Computed values

Within harmonic transition-state theory on r2SCAN+rVV10//rev-vdW-DF2, the reaction SiCl4* → SiCl3* + Cl* on Co/Si-terminated CoSi(100) precovered with 1.9 (Cp) per nm² (1.56 nm² cell) (remark: the same calculation in rev-vdW-DF2 missed its lab check on clean surfaces' barriers; any barrier to entering the layer is left out; DFT didn't follow the whole path; the slab's lower magnetic state isn't used; may be too fast, as any rise to the separated fragments isn't counted) is found to have a log10(reaction probability per collision from the gas) at 300 °C, site blocking by the layer ignored of -0.7. the conversion of adsorbed 1,3-cyclohexadiene into cyclo[CH2CHCHCHCHCH]* and H* on Rh(111) precovered with 3.0 PF3/nm² (1.01 nm² cell, chd: 1,3-cyclohexadiene) was studied in harmonic transition-state theory on r2SCAN+rVV10//rev-vdW-DF2 (remark: the same calculation in rev-vdW-DF2 missed its lab check on clean surfaces' barriers; any barrier to entering the layer is left out; the saddle is mainly another motion than the bond's breaking; the slab's lower magnetic state isn't used; may be too fast, as any rise to the separated fragments isn't counted), where its log10(reaction probability per collision from the gas) at 300 °C, site blocking by the layer ignored equals 0.0. Within harmonic transition-state theory on rev-vdW-DF2, the dissociation of adsorbed CH3OH into adsorbed CH3O and H on Ir(111) at an EtCp precoverage of 1.9 nm⁻² (supercell area of 1.61 nm²) (remark: this method missed its lab check on clean surfaces' barriers; any barrier to entering the layer is left out) is found to have a log10(reaction probability per collision from the gas) at 300 °C, site blocking by the layer ignored of -3.4. Within harmonic transition-state theory on RPBE//rev-vdW-DF2, the reaction HCHO* → HCO* + H* on Ru(0001) precovered with 2.0 CH2CHCHCH2 per nm² (1.02 nm² cell) (remark: any barrier to entering the layer is left out) is found to have a log10(reaction probability per collision from the gas) at 300 °C, site blocking by the layer ignored of -0.5. Within harmonic transition-state theory on optB88-vdW//rev-vdW-DF2, SiH2I2* → SiH2I* + I* on Si-terminated IrSi(011) (b < a < c) with 5.1 F nm⁻² preadsorbed (supercell area of 1.57 nm²) (remark: the same calculation in rev-vdW-DF2 missed its lab check on clean surfaces' barriers; any barrier to entering the layer is left out) is found to have a log10(reaction probability per collision from the gas) at 300 °C, site blocking by the layer ignored of -2.0. the reaction TiCpCl3* → TiCpCl2* + Cl* on Si-terminated C54-TiSi2(111) precovered with 7.3 CH3 per nm² (supercell area of 1.36 nm²) was studied in harmonic transition-state theory on optB88-vdW//rev-vdW-DF2 (remark: the same calculation in rev-vdW-DF2 missed its lab check on clean surfaces' barriers; the barrier may be too high, as the path starts above the reactants' lowest state; the surface itself rearranges; counts from the reactant's rearranged layer; the top may be too high, as its layer is in a higher form than the reactant's; may include a further rebuilding of the surface; may be too fast, as any rise to the separated fragments isn't counted), where its log10(reaction probability per collision from the gas) at 300 °C, site blocking by the layer ignored equals -8.4. the reaction Ru(Me-amd)2(CO)2* → Ru(CH3NC(CH3)NCH2)(Me-amd)(CO)2* + H* on Al-terminated RuAl(100) precovered with 1.9 Me-amd per nm² (1.61 nm² cell, Me-amd: N,N'-dimethylacetamidinate) was studied in harmonic transition-state theory on RPBE//rev-vdW-DF2 (remark: any barrier to entering the layer is left out; may be too fast, as any rise to the separated fragments isn't counted), where its log10(reaction probability per collision from the gas) at 300 °C, site blocking by the layer ignored equals -32.0. the reaction Ni(CO)4* → Ni(CO)3* + CO* on Ni-terminated δ-Ni2Si(100) (axes b < a < c) precovered with 22.9 Ni per nm² (supercell area of 1.05 nm²) was studied in harmonic transition-state theory on RPBE//rev-vdW-DF2 (remark: may be too fast, as any rise to the separated fragments isn't counted), where its log10 of the reactive sticking coefficient at 300 °C equals 0.0.